Simulation summary

Compound & Space group & Case & Functional & Remark & Result \\
\hline
amorphous In-Ga-Zn oxide (In:Ga:Zn = 4:2:3) & - & O atom (bonded to 2 In and 2 Zn; 2.59 Å from the defect) at interstitial H (charge -1; as H on metal; nearest metals Zn at 1.6 Å, Zn at 2.0 Å, Ga at 2.5 Å, In at 3.2 Å and In at 3.2 Å) & r²SCAN & not checked against measurements; a learned potential made the glass; usually not the lowest form at this charge; without the cell's charged background, about 0.2 eV higher per unit of positive charge; with the core hole its sign may differ & initial-state O 1s binding-energy shift (relative to its element's mean in the defect-free film) -0.28 eV; initial-state O 1s binding-energy shift (relative to the same atom without the defect) -0.31 eV \\
a-Si$_3$N$_4$ slab terminated by NH$_2$ (4.3 nm⁻²) and NH (4.3 nm⁻²) & - & reaction N-H* + HfCpCl3 → N-HfCl3* + CpH (HfCpCl3 = trichloro(cyclopentadienyl)hafnium), 1.16 nm² surface unit cell & HSE06-D3(BJ)//r²SCAN+rVV10 & not checked against measurements; its edge-sharing tetrahedra may be unusually reactive; one patch of a glass that a learned potential made; the slab has a lower form & reaction energy (from the separated reactants to the adsorbed products) -1.09 eV; reaction energy (from the separated reactants to the separated products) -0.54 eV; desorption energy of the gaseous product 0.55 eV \\
Mo (bcc) sigma-5 (210)[001] symmetric tilt boundary containing Mn & - & area per solute atom of 0.89 nm² & GGA-PBEsol & the same calculation in r2SCAN missed its lab check & segregation energy from a substitutional site in bulk Mo (negative if bound) (most stable site) -0.88 eV \\
reaction Ru(acac)3* + H* → Ru(acac)2* + Hacac* on Ru(10-15) & - & Hacac: acetylacetone (enol), acac: acetylacetonate & RPBE//rev-vdW-DF2 & this method puts whole depositions too far uphill & reaction energy (each species adsorbed separately) -1.03 eV \\
clean NiAl(110) surface & - & C atom (bonded to N and 3 C) of intact adsorbed tBuNH2, adsorbate coverage of 1.08 per nm² & PBEsol ΔSCF on r²SCAN+rVV10 geometries & its lab check passed, but had no case like this; the hole is probably overscreened in this small cell & core-level C 1s binding energy (from the Fermi level, calibrated to one measured line) 286.76 eV \\
Cu (111), bare & - & reaction Mo(cht)(CO)3 → C10H7MoO3* + H* (by C-H scission; Mo(cht)(CO)3 = tricarbonyl(cycloheptatriene)molybdenum), 0.88 nm² surface unit cell & rev-vdW-DF2//r²SCAN+rVV10 & r2SCAN+rVV10 missed its lab check on barriers; crowded by its periodic images & transition-state energy (relative to the separated reactants) -0.06 eV \\
amorphous In-Zn oxide (In:Zn = 1:1) & - & O atom (neighbours In at 2.09 Å (which has 6 O), In at 2.14 Å (6 O), In at 2.23 Å (5 O); 2.82 Å from the defect) at interstitial H (charge -1; as H on metal; nearest metals Zn at 1.7 Å, In at 1.9 Å, Zn at 2.5 Å, Zn at 3.2 Å and In at 3.3 Å) & r²SCAN & not checked against measurements; a learned potential made the glass; usually not the lowest form at this charge; without the cell's charged background, about 0.2 eV higher per unit of positive charge; with the core hole its sign may differ & initial-state O 1s binding-energy shift (relative to its element's mean in the defect-free film) -0.68 eV; initial-state O 1s binding-energy shift (relative to the same atom without the defect) -0.69 eV \\
one Na atom on free-standing monolayer 1T-ZrS2 with two S vacancies, one in each face and as close as they can be & - & at the transition state for passing through & r²SCAN+rVV10 & - & distance from the sheet's mid-plane 1.88 Å; Bader charge of Na 0.88 e; Hirshfeld moment of Na 0.00 μB; net spin moment 1 μB; shortest Na-S distance 2.72 Å; shortest Na-Zr distance 3.50 Å \\
diamond cubic Si & Fd-3m, no. 227 & Zr$_\text{Si}$, lowest-energy configuration for each charge state & r²SCAN & - & lowest principal value of the elastic dipole (positive if it expands the crystal) (charge 0) -7.4 eV; middle principal value of the elastic dipole (positive if it expands the crystal) (charge 0) 9.7 eV; highest principal value of the elastic dipole (positive if it expands the crystal) (charge 0) 9.7 eV \\
a free-standing (111) film of 5 cation layers cut from polar orthorhombic (Pca21) HfO2 & - & polar axis c, with 5 H2O taken up on each face per 45 Å² cell & r²SCAN on r²SCAN+rVV10 geometries & not checked against measurements; includes the effect of the field from its faces' net charge & excess energy per surface area (mean of both faces, relative to the crystal and free H2O at 0 K) -0.406 J/m²; energy relative to the bulk monoclinic (P21/c) phase and free H2O at 0 K -52.2 meV per cation \\
amorphous indium gallium zinc oxide with an atomic ratio of In:Ga:Zn = 1:2:1 & - & O atom (bonded to 2 Ga and 1 Zn; 3.55 Å from the defect) at an O vacancy (charge +2; the missing O was bonded to 1 In and 2 Ga; nearest metals Ga at 2.0 Å, In at 2.4 Å, Ga at 2.6 Å, Zn at 2.6 Å and In at 3.2 Å) & LAK on r²SCAN geometries & such values missed their lab check; a learned potential made the glass; includes a lasting rearrangement of the glass & quadrupole coupling C_Q of ¹⁷O 4.90 MHz \\
zinc-blende ZnSe & F-43m & Li on Zn's site, in the growth that favours it most, with chemical potentials relative to the elements of -2.15 eV for Li and -1.7 eV for Zn & r²SCAN with HSE06 band edges + a hydrogenic model with r²SCAN's band mass & not checked against measurements & formation energy with Fermi level at valence band top (charge 0) 1.09 eV \\